- single Ti adatom on monolayer MoS2: r2SCAN+rVV10 (remark: functionals disagree on its spin) nearest-neighbour distance to S at the saddle point for the most facile hop 2.33 Å, height above the topmost atom of the clean surface at the saddle point of the lowest-barrier hop 1.59 Å, QTAIM (Bader) charge at the saddle point of the lowest-barrier hop 1.03 e, magnitude of the adatom's Hirshfeld magnetic moment (spin only) at the easiest hop's transition state 2.38 μB